Simulation summary

RPBE//rev-vdW-DF2 gives CCO adsorbed on Ir(211) (remark: the same calculation in rev-vdW-DF2 missed its lab check) a ΔE$_{form}$ with CH$_4$, H$_2$O and H$_2$ gases as the energy reference of 3.44 eV.
r2SCAN gives an O atom (bonded to 1 In and 2 Ga; 2.85 Å from the defect) at interstitial H (charge +1; as a hydroxyl; nearest metals Ga at 2.3 Å, Zn at 2.4 Å, Ga at 2.7 Å, Zn at 2.9 Å and Ga at 3.6 Å) in amorphous In-Ga-Zn-O (In:Ga:Zn = 1:1:2) (remark: not checked against measurements; a learned potential made the glass; without the cell's charged background, about 0.2 eV higher per unit of positive charge; with the core hole its sign may differ) an O 1s BE shift (initial state only) vs. mean O BE of the defect-free film of 0.52 eV and an O 1s binding energy shift in the initial-state approximation, relative to the same atom without the defect of 0.61 eV.